DFT results

wurtzite CoO(0001) with 5.7 bridging OH per nm² (a model of cobalt's native oxide), reaction O-H* + HfCl4 → O-HfCl3* + HCl at a full inhibitor layer of 3-hexyne (bound by hexyne + H* → C6H11*; 2.8 per nm²), 1.40 nm² cell by rev-vdW-DF2//r²SCAN+rVV10 (remark: not checked against measurements; from a constrained structure, not a true saddle; the true top may be higher; this method nearly closes the oxide's gap) -> transition-state energy (relative to the separated reactants) 0.53 eV, activation barrier (from the adsorbed state) 0.84 eV, shift of the transition-state energy by the inhibitor (inhibited less uninhibited surface, each at its best site) 2.58 eV
a-HfO$_2$ (6.7 OH/nm²), reaction HfCl4 → HfCl3* + Cl* at a full inhibitor layer of butanoic acid (bound by nPrCOOH + OH* → C4H7O2* + H2O; 5.0 per nm²), supercell area 1.19 nm², p$_{gas}$ = 10 Pa by transition-state theory on rev-vdW-DF2//r²SCAN+rVV10 (remark: not checked against measurements; from a constrained structure, not a true saddle; in the adsorbed product the ligand only bridges to the surface; one patch of a glass that a learned potential made; other bonds change too; the inhibitors move aside, over an unknown barrier; the top may be a constrained point on the way into the layer; the top of the way in, as none of the reaction's own was located; with estimated vibrations) -> log10 of the reverse rate constant in s⁻¹ (250 °C) -1.2
hydroxylated monoclinic ZrO2(-111), with 4.5 bridging OH per nm², reaction O-H* + Zr(NMe2)4 → O-Zr(NMe2)3* + HNMe2 (Zr(NMe2)4 = tetrakis(dimethylamido)zirconium) at a full inhibitor layer of butanethiol (bound by BuSH + OH* → C4H9S* + H2O; 3.0 per nm²), less one molecule per cell,, 1.33 nm² cell, gas at 10 Pa by transition-state theory on HSE06-D3(BJ)//r²SCAN+rVV10 (remark: not checked against measurements; an unconfirmed saddle; other bonds change too; with estimated vibrations) -> Arrhenius activation energy of the reaction from the adsorbed state (250 °C) 0.40 eV, log10 of the rate constant of the reaction from the adsorbed state in s⁻¹ (250 °C) 9.3, log10 of the reverse rate constant in s⁻¹ (250 °C) 10.9, log10 of the reaction probability per collision (250 °C) -1.0
a-Si$_3$N$_4$ with 4.3 NH$_2$/nm² and 4.3 NH/nm², reaction Si(NCO)4 → SiC4N4O4* (in which the surface's Si-N bond parts), 1.16 nm² of surface per supercell by rev-vdW-DF2//r²SCAN+rVV10 (remark: r2SCAN+rVV10 missed its lab check on barriers; its edge-sharing tetrahedra may be unusually reactive; one patch of a glass that a learned potential made; the reference surface relaxed to a lower form; the slab has a lower form; the surface rearranged as it relaxed) -> transition-state energy (relative to the separated reactants) -0.12 eV
Si0.5Ge0.5(100)-(2×1), with one H on each dimer atom, reaction Ge-H* + MoCl5 → Ge-Cl* + MoHCl4, 1.22 nm² cell, gas at 10 Pa by transition-state theory on rev-vdW-DF2//r²SCAN+rVV10 (remark: this method missed its lab check on sticking probabilities; one random arrangement of the alloy; with estimated vibrations) -> log10 of the net rate per site in s⁻¹, ignoring competing reactions (150 °C) 1.1, log10 of the net rate per site in s⁻¹, ignoring competing reactions (250 °C) 0.8, log10 of the net rate per site in s⁻¹, ignoring competing reactions (350 °C) 0.6, log10 of the net rate per site in s⁻¹, ignoring competing reactions (450 °C) 0.5
bare Cu(111), reaction Mo(C6H6)2 → Mo(C6H6)* + C6H6*, 0.88 nm² cell by r²SCAN+rVV10 (remark: this method missed its lab check on barriers; a lower path may exist; crowded by its periodic images) -> activation barrier (from the adsorbed state) 1.45 eV
bare W(110), reaction HfCp(NMe2)3 → Hf(C5H5)(NMe2)2* + NMe2* (HfCp(NMe2)3 = (cyclopentadienyl)tris(dimethylamido)hafnium) at a full inhibitor layer of (dimethylamino)dimethyl(octyl)silane (bound by SiMe2(nOct)(NMe2) → SiC11H26N* + CH3*; 1.3 per nm²), 1.48 nm² cell, gas at 10 Pa by transition-state theory on r²SCAN+rVV10 (remark: not checked against measurements; an unconfirmed saddle; the inhibitors move aside, over an unknown barrier; with estimated vibrations) -> log10 of the prefactor of the reaction from the adsorbed state in s⁻¹ (250 °C) 8.2, log10 of the rate constant of the reaction from the adsorbed state in s⁻¹ (250 °C) -8.7
amorphous WO3 with 4.1 OH per nm² (a model of tungsten's native oxide), carrying the product of O-H* + RuCp2 → O-Ru(C5H5)* + CpH, reaction Ru(C5H5)* + H2 → RuH* + CpH, supercell area 1.46 nm², p$_{gas}$ = 10 Pa by transition-state theory on rev-vdW-DF2//r²SCAN+rVV10 (remark: not checked against measurements; one patch of a glass that a learned potential made; the precursor's own reaction is doubtful; the product can fall back, so it assumes a further step that takes 1 s; with estimated vibrations) -> log10 of the net rate per site in s⁻¹, ignoring competing reactions (150 °C) -13.9, log10 of the net rate per site in s⁻¹, ignoring competing reactions (250 °C) -13.4, log10 of the net rate per site in s⁻¹, ignoring competing reactions (350 °C) -13.1, log10 of the net rate per site in s⁻¹, ignoring competing reactions (450 °C) -12.9
bare Ru(0001) surface, inhibitor layer of pinacolborane (bound by HBpin → BC6H12O2* + ½ H2), 1.57 nm² of surface per supercell by rev-vdW-DF2//r²SCAN+rVV10 (remark: r2SCAN+rVV10 missed its lab check on layers' densities and losses) -> saturation coverage (until sites run out or further molecules gain over 1.3 eV less than the first) 2.5 molecules per nm²
bare Co(0001) surface, reaction Ru(chd)(CO)3 → Ru(chd)(CO)2* + CO* (Ru(chd)(CO)3 = tricarbonyl(1,3-cyclohexadiene)ruthenium), 0.84 nm² of surface per supercell by r²SCAN+rVV10 (remark: a structure isn't fully relaxed) -> Ru-C distance at the transition state (a bond that the reaction breaks) 2.76 Å, lower bound on the transition state's imaginary frequency 33 cm-1
bare TiN(100) slab, reaction C4H7O2* → C3H7* + CO2 at a full inhibitor layer of butanoic acid (bound by nPrCOOH → C4H7O2* + ½ H2; 5.6 per nm²), 1.78 nm² of surface per supercell by optB88-vdW//r²SCAN+rVV10 (remark: r2SCAN+rVV10 missed its lab check on layers' densities and losses; a higher saddle may lie on the way) -> activation barrier 3.05 eV
bare Ta(110) surface, reaction Ru(tmm)(CO)3 → C7H5O3Ru* + H* (by C-H scission; Ru(tmm)(CO)3 = tricarbonyl(trimethylenemethane)ruthenium), supercell area 1.23 nm², p$_{gas}$ = 10 Pa by transition-state theory on r²SCAN+rVV10 (remark: this method missed its lab check on sticking probabilities; the adsorbed molecule has a nearly broken bond) -> log10 of the net rate per site in s⁻¹, ignoring competing reactions (150 °C) 4.2, log10 of the net rate per site in s⁻¹, ignoring competing reactions (250 °C) 4.2, log10 of the net rate per site in s⁻¹, ignoring competing reactions (350 °C) 4.1, log10 of the net rate per site in s⁻¹, ignoring competing reactions (450 °C) 4.1